DFT results

## tetragonal HgTl2SiTe4 (I-42m), neutral hydrogen interstitial, cell size N_atoms = 32
DFT-PBEsol results
remark: doubtful
total spin moment per cell: 0.410 Bohr magnetons
highest spin moment of any atom: 0.044 Bohr magnetons